Simulation summary

the gas-phase protolysis Co(Me-amd)2 + HCOOH → Co(Me-amd)(HCOO) + HMe-amd (HMe-amd: N,N'-dimethylacetamidine, Me-amd: N,N'-dimethylacetamidinate) was studied in r2SCAN-D4//ωB97X-D3(BJ) (remark: the same calculation in ωB97M-V missed its lab check on transition metals' reaction enthalpies), where its reaction enthalpy at 298 K equals -25.3 kJ/mol.
Within CCSD(T)//ωB97X-D3(BJ), the gas-phase protolysis WO(CH3O)2Cl2 + CH3OH → WO(CH3O)3Cl + HCl (remark: the same calculation in ωB97M-V missed its lab check on transition metals' reaction enthalpies) is found to have a reaction enthalpy at 298 K of 4.8 kJ/mol.
the gas-phase abstraction Pt(CH3)3Cp + NH2 → Pt(CH2)(CH3)2Cp + NH3 was studied in PBE0-D3(BJ)//ωB97X-D3(BJ) (remark: the same calculation in ωB97M-V missed its lab check on transition metals' reaction enthalpies), where its reaction enthalpy at 298 K equals -32.1 kJ/mol.
Within ωB97M-V//ωB97X-D3(BJ), the gas-phase reaction Zr(NH<sub>2</sub>)<sub>2</sub>F<sub>2</sub> + NH<sub>3</sub> → Zr(NH<sub>2</sub>)<sub>3</sub>F + HF (remark: this method missed its lab check on transition metals' reaction enthalpies) is found to have a reaction enthalpy at 298 K of 115.8 kJ/mol, a Gibbs energy of reaction at 100 °C and 1 bar of 119.3 kJ/mol, a Gibbs energy of reaction at 200 °C and 1 bar of 119.7 kJ/mol, a Gibbs energy of reaction at 300 °C and 1 bar of 119.9 kJ/mol and a Gibbs energy of reaction at 400 °C and 1 bar of 119.8 kJ/mol.
the formation of Al(CH<sub>2</sub>)(CH<sub>3</sub>)Cl and CHF<sub>3</sub> from Al(CH<sub>3</sub>)<sub>2</sub>Cl and CF<sub>3</sub> via gas-phase abstraction was studied in PW6B95-D3(BJ)//ωB97X-D3(BJ), where its reaction enthalpy at 298 K equals -23.3 kJ/mol.
Within ωB97M-V//ωB97X-D3(BJ), the gas-phase ligand exchange Ir(hfac)(CO)<sub>2</sub> + Al(CH<sub>3</sub>)<sub>3</sub> → Ir(CH<sub>3</sub>)(CO)<sub>2</sub> + Al(hfac)(CH<sub>3</sub>)<sub>2</sub> (hfac: hexafluoroacetylacetonate) (remark: not checked against measurements) is found to have a reaction enthalpy at 298 K of -16.5 kJ/mol, a Gibbs energy of reaction at 100 °C and 1 bar of -21.7 kJ/mol, a Gibbs energy of reaction at 200 °C and 1 bar of -23.7 kJ/mol, a Gibbs energy of reaction at 300 °C and 1 bar of -25.7 kJ/mol and a Gibbs energy of reaction at 400 °C and 1 bar of -27.9 kJ/mol.
Within r2SCAN-D4//ωB97X-D3(BJ), NiCl<sub>2</sub> + SiH<sub>2</sub>Cl<sub>2</sub> → Ni(SiHCl<sub>2</sub>)Cl + HCl (silylation, gas phase) (remark: not checked against measurements; an atom bridges the metal and another atom in the product) is found to have a reaction enthalpy at 298 K of 75.8 kJ/mol.
Within CCSD(T)//ωB97X-D3(BJ), the gas-phase protolysis InFI2 + HI → InI3 + HF is found to have a reaction enthalpy at 298 K of -85.6 kJ/mol.
the gas-phase reaction Ta(CH<sub>3</sub>O)(CH<sub>3</sub>)<sub>3</sub>Cl + CH<sub>3</sub>OH → Ta(CH<sub>3</sub>O)<sub>2</sub>(CH<sub>3</sub>)<sub>3</sub> + HCl was studied in PBE0-D3(BJ)//ωB97X-D3(BJ) (remark: the same calculation in ωB97M-V missed its lab check on transition metals' reaction enthalpies), where its reaction enthalpy at 298 K equals 7.9 kJ/mol.
the gas-phase protolysis of the tantalum complex Ta(N(CH<sub>3</sub>)<sub>2</sub>)5 by CH<sub>3</sub>OH to give Ta(N(CH<sub>3</sub>)<sub>2</sub>)4(CH<sub>3</sub>O) + HN(CH<sub>3</sub>)<sub>2</sub> was studied in PBE0-D3(BJ)//ωB97X-D3(BJ) (remark: the same calculation in ωB97M-V missed its lab check on transition metals' reaction enthalpies), where its reaction enthalpy at 298 K equals -59.0 kJ/mol.
the gas-phase protolysis Nb(NH2)3Cl2 + NH3 → Nb(NH2)4Cl + HCl was studied in r2SCAN-D4//ωB97X-D3(BJ) (remark: the same calculation in ωB97M-V missed its lab check on transition metals' reaction enthalpies), where its reaction enthalpy at 298 K equals 68.4 kJ/mol.
the ligand redistribution HfF<sub>4</sub>(g) + SnCl<sub>4</sub>(g) → HfClF<sub>3</sub>(g) + SnCl<sub>3</sub>F(g) was studied in PBE0-D3(BJ)//ωB97X-D3(BJ) (remark: not checked against measurements), where its reaction enthalpy at 298 K equals 53.8 kJ/mol.